Simulation summary

Calculations on Y2BiPo (R-3m) with r2SCAN+rVV10 yield a net magnetization of 0.00 μB per atom.